Simulation summary

Na$_4$H$_3$F (space group Pm$\bar{3}$m) | PET-OMat-S (machine-learned potential) | mean atomic volume: 13.7 Å³/atom